| Crystal | Symmetry | Functional | Result |
|---|---|---|---|
| ZnPtCe | Pnma | r2SCAN | mean Bader basin volume (Ce) 20.2 Å³; mean Bader basin volume (Pt) 26.1 Å³; mean Bader basin volume (Zn) 15.4 Å³ |
| GaZn₂Pt | C2/m | r2SCAN | mean Bader basin volume (Pt) 21.4 Å³; mean Bader basin volume (Zn) 13.5 Å³; mean Bader basin volume (Ga) 13.7 Å³ |
| CeYbCuTe3 | Cmcm | r2SCAN+rVV10 | mean Bader basin volume (Ce) 22.0 Å³; mean Bader basin volume (Yb) 18.7 Å³; mean Bader basin volume (Cu) 16.3 Å³; mean Bader basin volume (Te) 39.4 Å³ |
| YbCo3P2 | Pmmn | r2SCAN | mean Bader basin volume (Yb) 13.3 Å³; mean Bader basin volume (Co) 11.1 Å³; mean Bader basin volume (P) 14.9 Å³ |
| Cs2HgZn3F12 | C2/m | r2SCAN | mean Bader basin volume (Cs) 37.8 Å³; mean Bader basin volume (Hg) 15.8 Å³; mean Bader basin volume (Zn) 7.8 Å³; mean Bader basin volume (F) 14.8 Å³ |
| NaMn3I8 | R-3m | r2SCAN+U+rVV10 | mean Bader basin volume (Na) 8.9 Å³; mean Bader basin volume (Mn) 13.5 Å³; mean Bader basin volume (I) 44.7 Å³ |
| C₁₆H₁₄CdN₂O₆ | C2/c | r2SCAN+rVV10 | mean Bader basin volume (N) 13.1 Å³; mean Bader basin volume (H) 4.6 Å³; mean Bader basin volume (Cd) 15.2 Å³; mean Bader basin volume (C) 9.8 Å³; mean Bader basin volume (O) 16.6 Å³ |
| MgCaGe₂S₆ | C2/c | r2SCAN | mean Bader basin volume (Ca) 13.3 Å³; mean Bader basin volume (Mg) 6.2 Å³; mean Bader basin volume (Ge) 13.2 Å³; mean Bader basin volume (S) 30.2 Å³ |
| Bi₂Rh₃S₂ | C2/m | r2SCAN | mean Bader basin volume (Rh) 16.9 Å³; mean Bader basin volume (Bi) 24.0 Å³; mean Bader basin volume (S) 20.9 Å³ |
| AuH₃SI₃ | Pc | r2SCAN+rVV10 | mean Bader basin volume (Au) 22.9 Å³; mean Bader basin volume (H) 5.6 Å³; mean Bader basin volume (S) 26.1 Å³; mean Bader basin volume (I) 43.8 Å³ |
| PbCs₄O₄ | P2₁/c | r2SCAN+rVV10 | mean Bader basin volume (Cs) 35.0 Å³; mean Bader basin volume (Pb) 19.7 Å³; mean Bader basin volume (O) 18.4 Å³ |
| C₁₀H₁₈N₄O₄S₃ | P-1 | r2SCAN+rVV10 | mean Bader basin volume (C) 8.4 Å³; mean Bader basin volume (H) 6.2 Å³; mean Bader basin volume (O) 14.7 Å³; mean Bader basin volume (N) 12.8 Å³; mean Bader basin volume (S) 23.9 Å³ |
| Bi₂Ga₂Au₇Mg | C2/m | r2SCAN | mean Bader basin volume (Mg) 5.7 Å³; mean Bader basin volume (Au) 23.0 Å³; mean Bader basin volume (Ga) 15.8 Å³; mean Bader basin volume (Bi) 26.5 Å³ |
| ZnHg₄Te₅ | R3m | r2SCAN+rVV10 | mean Bader basin volume (Hg) 29.6 Å³; mean Bader basin volume (Zn) 18.3 Å³; mean Bader basin volume (Te) 39.5 Å³ |
| AlInI₄ | P2₁/m | r2SCAN+rVV10 | mean Bader basin volume (In) 32.9 Å³; mean Bader basin volume (Al) 6.7 Å³; mean Bader basin volume (I) 50.8 Å³ |
| Sr3Ni6Sb4P2 | Immm | r2SCAN | mean Bader basin volume (Sr) 18.2 Å³; mean Bader basin volume (Ni) 14.4 Å³; mean Bader basin volume (Sb) 28.1 Å³; mean Bader basin volume (P) 18.0 Å³ |
| In₄Pt₃La₂ | Pnma | r2SCAN | mean Bader basin volume (La) 22.0 Å³; mean Bader basin volume (Pt) 27.2 Å³; mean Bader basin volume (In) 20.3 Å³ |
| Cd3ZnCl8 | R-3m | r2SCAN+rVV10 | mean Bader basin volume (Cd) 15.7 Å³; mean Bader basin volume (Zn) 10.5 Å³; mean Bader basin volume (Cl) 28.3 Å³ |
| Hg₂Fr₃F₇ | I4/mmm | r2SCAN | mean Bader basin volume (Fr) 38.5 Å³; mean Bader basin volume (Hg) 17.5 Å³; mean Bader basin volume (F) 15.5 Å³ |
| YBiO3 | R-3 | r2SCAN | mean Bader basin volume (Y) 13.1 Å³; mean Bader basin volume (Bi) 19.4 Å³; mean Bader basin volume (O) 14.9 Å³ |
| Sn₂BaGe₂ | I4/mmm | r2SCAN | mean Bader basin volume (Ba) 29.7 Å³; mean Bader basin volume (Sn) 29.7 Å³; mean Bader basin volume (Ge) 27.0 Å³ |
| GaPd₆Ba₂As | R-3m | r2SCAN | mean Bader basin volume (Ba) 26.9 Å³; mean Bader basin volume (Pd) 22.0 Å³; mean Bader basin volume (Ga) 15.2 Å³; mean Bader basin volume (As) 18.3 Å³ |
| MoTiP₂ | Imm2 | r2SCAN | mean Bader basin volume (Ti) 9.5 Å³; mean Bader basin volume (Mo) 14.7 Å³; mean Bader basin volume (P) 17.3 Å³ |
| Bi6SnTe10 | R-3m | r2SCAN+rVV10 | mean Bader basin volume (Bi) 27.4 Å³; mean Bader basin volume (Sn) 25.2 Å³; mean Bader basin volume (Te) 39.9 Å³ |
| IrCoAs₆ | C2/m | r2SCAN | mean Bader basin volume (Co) 11.6 Å³; mean Bader basin volume (Ir) 19.1 Å³; mean Bader basin volume (As) 19.2 Å³ |
| Ga₂ZnAu₆ | C2/m | r2SCAN | mean Bader basin volume (Au) 21.6 Å³; mean Bader basin volume (Zn) 13.1 Å³; mean Bader basin volume (Ga) 13.5 Å³ |
| CaTa2O6 | Pnma | r2SCAN | mean Bader basin volume (Ca) 11.7 Å³; mean Bader basin volume (Ta) 9.1 Å³; mean Bader basin volume (O) 13.6 Å³ |
| TiGeSe₆ | C2/m | r2SCAN+rVV10 | mean Bader basin volume (Ti) 9.4 Å³; mean Bader basin volume (Ge) 16.9 Å³; mean Bader basin volume (Se) 26.9 Å³ |
| Sn₂AuPt | Pmmn | r2SCAN | mean Bader basin volume (Pt) 22.6 Å³; mean Bader basin volume (Au) 25.4 Å³; mean Bader basin volume (Sn) 19.8 Å³ |
| SnCd₃Rb₂P₄ | Cm | r2SCAN+rVV10 | mean Bader basin volume (Rb) 28.0 Å³; mean Bader basin volume (Cd) 21.7 Å³; mean Bader basin volume (Sn) 23.1 Å³; mean Bader basin volume (P) 30.9 Å³ |
| C16H24CdN8O8 | P-1 | r2SCAN+rVV10 | mean Bader basin volume (Cd) 15.7 Å³; mean Bader basin volume (C) 8.6 Å³; mean Bader basin volume (O) 18.1 Å³; mean Bader basin volume (N) 14.3 Å³; mean Bader basin volume (H) 4.1 Å³ |
| CeTl₃Cl₇ | Cm | r2SCAN+rVV10 | mean Bader basin volume (Tl) 30.9 Å³; mean Bader basin volume (Ce) 17.7 Å³; mean Bader basin volume (Cl) 30.2 Å³ |